Simulation summary

| compound | symmetry | method | remark | result | experimental value |
|---|---|---|---|---|---|
| NH4NaLi2Lu3Be2F17 | #146 | PBE0 | - | calculated E_g (direct) 9.44 eV; density 4.38 g/cm^3; energy relative to competing phases 69 meV per atom | - |
| zinc oxide (11-20) (P63mc) on zinc sulfide (110) (F-43m), fit 2 | - | r2SCAN+rVV10 | - | work of separation W_sep 0.638 J m⁻²; smallest cross-interface atomic separation 1.97 Å; dipole potential step across the interface -0.515 eV | - |
| monolayer Mo0.25W0.75Te2 stacked on monolayer WSTe | - | r2SCAN+rVV10 | - | binding energy E_b 17.7 meV Å⁻²; vertical distance between the layers 3.95 Å; interlayer dipole step 0.0535 eV | - |
| FeNi3(110) (Pm-3m) on aluminum nitride (11-20) (P63mc) | - | r2SCAN+rVV10 | this method failed a lab check: work of separation | work of separation W_sep 2.42 J m⁻² | - |
| vanadium(110) on top of rutile-structured magnesium fluoride (101) | - | r2SCAN+rVV10 | - | interface distance d_int 1.88 Å | - |
| Fm-3m BaF2(111) on P-3m1 Ge2Sb2Te5(0001) | - | r2SCAN+rVV10 with HSE06 band edges | - | barrier height for holes going from BaF2 to Ge2Sb2Te5 -4.72 eV; barrier height for electrons going from Ge2Sb2Te5 to BaF2 3.78 eV | - |
| potassium(110) (Im-3m) on calcium orthostannate (111) (Pbam) | - | r2SCAN+rVV10 | this method failed a lab check: work of separation | work of separation W_sep 0.626 J m⁻² | - |
| amorphous Ba0.8Sc0.2O1.1 on 4H-SiC | - | r2SCAN with hybrid band edges | a learned potential made the glass | ΔE_v (barrier for holes from 4H-SiC into Ba0.8Sc0.2O1.1) 1.04 eV | - |
| Mg2ZrN2 | #164 | vdW-DF-cx | - | ΔE_f -1.18 eV atom⁻¹ | - |
| yttrium nitride (100) (Fm-3m) on ScAlN2(010) (Pmc21) [wurtzite (10-10)] | - | r2SCAN+rVV10 | - | work of separation W_sep 1.28 J m⁻²; smallest cross-interface atomic separation 2.31 Å; dipole potential step across the interface 0.209 eV | - |
| lutetium niobate (010) (C2/c) on top of tantalum oxynitride (100) (P21/c) | - | r2SCAN+rVV10 with HSE06 band edges | - | barrier height for holes going from LuNbO4 to TaON -1.65 eV; barrier height for electrons going from TaON to LuNbO4 0.471 eV | - |
| calcium stannate (100) (Pnma) on top of copper indium sulfide (110) (I-42d) | - | r2SCAN+rVV10 with HSE06 band edges | - | barrier height for holes going from CaSnO3 to CuInS2 -2.48 eV; barrier height for electrons going from CuInS2 to CaSnO3 0.539 eV | - |
| yttrium nitride (100) (Fm-3m) on top of boron nitride (110) (F-43m) | - | r2SCAN+rVV10 with HSE06 band edges | - | barrier height for holes going from YN to BN 1.34 eV; barrier height for electrons going from BN to YN -3.39 eV | - |
| iron(111) (Im-3m) on boron arsenide (111)B (F-43m), fit 2 | - | r2SCAN+rVV10 | this method failed a lab check: work of separation | work of separation W_sep 3.39 J m⁻² | - |
| calcium fluoride (111) (Fm-3m) on RbPrSe2(0001) (R-3m) | - | r2SCAN+rVV10 | - | work of separation W_sep 0.136 J m⁻²; smallest cross-interface atomic separation 2.91 Å; dipole potential step across the interface 0.143 eV | - |
| Fe11Co7Al2 | #123 | r²SCAN | - | density 7.81 g/cm^3; energy relative to competing phases 16 meV per atom; E_coh per atom 4.80 eV atom⁻¹; density of states at the Fermi level 0.35 per eV per atom | - |
| scandium niobate (110) (P2/c) on hafnium oxide (110) (Fm-3m) | - | r2SCAN+rVV10 | - | work of separation W_sep 3.07 J m⁻²; smallest cross-interface atomic separation 2.01 Å; dipole potential step across the interface 0.887 eV | - |
| diplatinum silicide (100) (I4/mmm) on silicon nitride (10-10) (P63/m) | - | r2SCAN+rVV10 | - | smallest cross-interface atomic separation 2.08 Å; dipole potential step across the interface -0.885 eV | - |
| Fm-3m Cu(111) on R-3c Al2O3(0001), fit 2 | - | r2SCAN+rVV10 | this method failed a lab check: work of separation | work of separation W_sep 1.15 J m⁻² | - |
| osmium(0001) (P63/mmc) on zirconium disilicide (021) (Cmcm) | - | r2SCAN+rVV10 | - | work of separation W_sep 4.66 J m⁻²; smallest cross-interface atomic separation 2.28 Å; contact potential difference Φ(Os) − Φ(ZrSi2) 0.477 eV | - |
| titanium trialuminide (001) (I4/mmm) on magnesium oxide (100) (Fm-3m) | - | r2SCAN+rVV10 | this method failed a lab check: work of separation | work of separation W_sep 0.776 J m⁻² | - |
| ruthenium(10-10) (P63/mmc) deposited on indium fluoride (10-14) (R-3c) | - | r2SCAN+rVV10 with HSE06 band edges | this method failed a lab check: a barrier's change between two metals on one substrate | barrier height Φ_Bn 1.68 eV; barrier height Φ_Bp 4.75 eV | - |
| tantalum(110) on top of Sr-terminated orthorhombic perovskite-structured strontium zirconate (101) | - | r2SCAN+rVV10 | this method failed a lab check: a work of adhesion's change between two substrates | work of separation W_sep 1.43 J m⁻²; work of adhesion (limited to the metal's work of cohesion) 1.43 J m⁻²; Young–Dupré contact angle 120 ° | - |
| TiSi (titanium monosilicide) | #63 | r²SCAN | - | density 4.27 g/cm^3; energy relative to competing phases -41 meV per atom; E_coh per atom 5.46 eV atom⁻¹; density of states at the Fermi level 0.31 per eV per atom | TiSi (FeB type, Pnma): density 4.34 g/cm³ |